DFT results

According to r2SCAN meta-GGA, Ce3Pt3InSn2 (space group Amm2) has a N_5d(EF) of Ce in states/(eV·Ce atom) of 0.28, a N_4f(EF) of Ce in states/(eV·Ce atom) of 1.76, a N_5d(EF) of Pt in states/(eV·Pt atom) of 0.066, a N_5s(EF) of In in states/(eV·In atom) of 0.013, a N_5p(EF) of In in states/(eV·In atom) of 0.17 and a N_5s(EF) of Sn in states/(eV·Sn atom) of 0.012.
According to r2SCAN meta-GGA, Ir₂NiSc₃ (space group Cmmm) has a N_3d(EF) of Sc in states/(eV·Sc atom) of 0.28, a N_3d(EF) of Ni in states/(eV·Ni atom) of 0.61 and a N_5d(EF) of Ir in states/(eV·Ir atom) of 0.23.
At the r2SCAN meta-GGA level, Si₄Ti₅ (space group P4₁2₁2) shows a N_3d(EF) of Ti in states/(eV·Ti atom) of 0.94 and a N_3p(EF) of Si in states/(eV·Si atom) of 0.093.
According to r2SCAN meta-GGA, ZrPd15In4 (space group P4/mmm) has a N_4d(EF) of Zr in states/(eV·Zr atom) of 0.36, a N_4d(EF) of Pd in states/(eV·Pd atom) of 0.57, a N_5s(EF) of In in states/(eV·In atom) of 0.16 and a N_5p(EF) of In in states/(eV·In atom) of 0.15.
At the r2SCAN meta-GGA level, Pd₈Pt₂Te (space group C2/m) shows a N_4d(EF) of Pd in states/(eV·Pd atom) of 0.92, a N_5d(EF) of Pt in states/(eV·Pt atom) of 1.51, a N_5s(EF) of Te in states/(eV·Te atom) of 0.14 and a N_5p(EF) of Te in states/(eV·Te atom) of 0.39.
According to r2SCAN meta-GGA, AgSnY₂ (space group P2₁/m) has a N_4d(EF) of Y in states/(eV·Y atom) of 0.66, a N_4d(EF) of Ag in states/(eV·Ag atom) of 0.043, a N_5s(EF) of Sn in states/(eV·Sn atom) of 0.009 and a N_5p(EF) of Sn in states/(eV·Sn atom) of 0.11.
At the r2SCAN meta-GGA level, MoTi₂V (space group Fm3̄m) shows a N_3d(EF) of Ti in states/(eV·Ti atom) of 0.83, a N_3d(EF) of V in states/(eV·V atom) of 0.68 and a N_4d(EF) of Mo in states/(eV·Mo atom) of 0.78.
According to r2SCAN meta-GGA, Tl2RhF8 (space group C2/m) has a N_6s(EF) of Tl in states/(eV·Tl atom) of 0.53, a N_6p(EF) of Tl in states/(eV·Tl atom) of 0.035, a N_4d(EF) of Rh in states/(eV·Rh atom) of 0.38 and a N_2p(EF) of F in states/(eV·F atom) of 0.090.
At the r2SCAN meta-GGA level, Ba3Ag4In7 (space group C2/m) shows a N_5d(EF) of Ba in states/(eV·Ba atom) of 0.67, a N_4d(EF) of Ag in states/(eV·Ag atom) of 0.053, a N_5s(EF) of In in states/(eV·In atom) of 0.079 and a N_5p(EF) of In in states/(eV·In atom) of 0.58.
At the r2SCAN+rVV10 level, Y7P3 (space group P63mc) shows a N_4d(EF) of Y in states/(eV·Y atom) of 0.82 and a N_3p(EF) of P in states/(eV·P atom) of 0.10.
At the r2SCAN meta-GGA level, Na₂Tl (space group C222₁) shows a N_6s(EF) of Tl in states/(eV·Tl atom) of 0.027 and a N_6p(EF) of Tl in states/(eV·Tl atom) of 0.26.
At the r2SCAN meta-GGA level, Ta5Cr4Al (space group P4/mmm) shows a N_5d(EF) of Ta in states/(eV·Ta atom) of 0.32, a N_3d(EF) of Cr in states/(eV·Cr atom) of 0.67 and a N_3p(EF) of Al in states/(eV·Al atom) of 0.080.
At the r2SCAN meta-GGA level, Zn₁₂Zr (space group I4/mmm) shows a N_4d(EF) of Zr in states/(eV·Zr atom) of 1.28 and a N_3d(EF) of Zn in states/(eV·Zn atom) of 0.007.
According to r2SCAN meta-GGA, CuFeGe₂Ni (space group Pmma) has a N_3d(EF) of Fe in states/(eV·Fe atom) of 0.71, a N_3d(EF) of Ni in states/(eV·Ni atom) of 0.42, a N_3d(EF) of Cu in states/(eV·Cu atom) of 0.088, a N_4s(EF) of Ge in states/(eV·Ge atom) of 0.026 and a N_4p(EF) of Ge in states/(eV·Ge atom) of 0.26.
According to r2SCAN meta-GGA, CrPt₉Zn₂ (space group P4/mmm) has a N_3d(EF) of Cr in states/(eV·Cr atom) of 1.16, a N_5d(EF) of Pt in states/(eV·Pt atom) of 0.88 and a N_3d(EF) of Zn in states/(eV·Zn atom) of 0.011.
At the r2SCAN meta-GGA level, BLaNi₄ (space group P6/mmm) shows a N_5d(EF) of La in states/(eV·La atom) of 0.37, a N_4f(EF) of La in states/(eV·La atom) of 0.044, a N_3d(EF) of Ni in states/(eV·Ni atom) of 0.35 and a N_2p(EF) of B in states/(eV·B atom) of 0.22.
According to r2SCAN meta-GGA, Ag₃Cu₂Zn₄ (space group C2/m) has a N_3d(EF) of Cu in states/(eV·Cu atom) of 0.063, a N_4d(EF) of Ag in states/(eV·Ag atom) of 0.035 and a N_3d(EF) of Zn in states/(eV·Zn atom) of 0.005.
According to r2SCAN+rVV10, WTeSe (space group C2/m) has a N_5d(EF) of W in states/(eV·W atom) of 0.32, a N_5s(EF) of Te in states/(eV·Te atom) of 0.004, a N_5p(EF) of Te in states/(eV·Te atom) of 0.27 and a N_4p(EF) of Se in states/(eV·Se atom) of 0.065.
According to r2SCAN meta-GGA, Pt₃Zn₄ (space group R3̄m) has a N_5d(EF) of Pt in states/(eV·Pt atom) of 0.23 and a N_3d(EF) of Zn in states/(eV·Zn atom) of 0.012.
At the r2SCAN meta-GGA level, In₂Pd₃Pt₂ (space group C2/m) shows a N_4d(EF) of Pd in states/(eV·Pd atom) of 0.30, a N_5d(EF) of Pt in states/(eV·Pt atom) of 0.36, a N_5s(EF) of In in states/(eV·In atom) of 0.074 and a N_5p(EF) of In in states/(eV·In atom) of 0.27.
At the r2SCAN meta-GGA level, AgLaMg₄ (space group P6̄2m) shows a N_5d(EF) of La in states/(eV·La atom) of 1.82, a N_4f(EF) of La in states/(eV·La atom) of 0.11 and a N_4d(EF) of Ag in states/(eV·Ag atom) of 0.039.
At the r2SCAN meta-GGA level, NiZn (space group C2/m) shows a N_3d(EF) of Ni in states/(eV·Ni atom) of 0.65 and a N_3d(EF) of Zn in states/(eV·Zn atom) of 0.010.
According to r2SCAN meta-GGA, IrRu₂ (space group Pnma) has a N_4d(EF) of Ru in states/(eV·Ru atom) of 0.76 and a N_5d(EF) of Ir in states/(eV·Ir atom) of 0.60.
According to r2SCAN+rVV10, Hf2TaTe6 (space group C2/m) has a N_5d(EF) of Hf in states/(eV·Hf atom) of 0.50, a N_5d(EF) of Ta in states/(eV·Ta atom) of 1.18, a N_5s(EF) of Te in states/(eV·Te atom) of 0.006 and a N_5p(EF) of Te in states/(eV·Te atom) of 0.18.